Calculated properties

| Crystal | Space group | Case | Theory | Remark | Result |
|---|---|---|---|---|---|
| hexagonal NTa | P-62m | interstitial B diffusion, stable configuration: substitutional B on the N sublattice plus the ejected N atom | RPBE on rescaled r2SCAN geometries | not checked against measurements | migration energy Em along [001] excluding zero-point energy 3.08 eV; Em along [001] (incl. r2SCAN ZPE) 3.06 eV |
| hexagonal NbSi2 | P6222 | interstitial P diffusion, path involves Si kick-out, forming P_Si | r²SCAN | not checked against measurements | migration energy Em along [001] excluding zero-point energy 0.81 eV; Em along [001] (with ZPE) 0.78 eV |
| Ta4N5 | I4/m | O migration by the interstitial mechanism | r2SCAN+rVV10 on rescaled r2SCAN geometries | not checked against measurements | migration energy Em along [001] excluding zero-point energy 2.11 eV; Em along [001] (incl. r2SCAN ZPE) 2.09 eV |
| tetragonal IrO2 | P42/mnm | interstitial He diffusion | PBEsol on rescaled r2SCAN geometries | not checked against measurements | migration energy Em along [001] excluding zero-point energy 0.06 eV; Em along [001] (incl. r2SCAN ZPE) 0.06 eV |
| ZrSi2 | Cmcm | C migration by the interstitial mechanism | r²SCAN | not checked against measurements; one hop wasn't confirmed by a DFT saddle, so a barrier may be higher | migration energy Em along [001] excluding zero-point energy 1.19 eV; Em along [001] (with ZPE) 1.15 eV |
| Ti5Si3 | P63/mcm | C migration by the interstitial mechanism | PBEsol on rescaled r2SCAN geometries | not checked against measurements; a lower path may have been missed | migration energy Em along [001] excluding zero-point energy 3.60 eV; Em along [001] (incl. r2SCAN ZPE) 3.58 eV |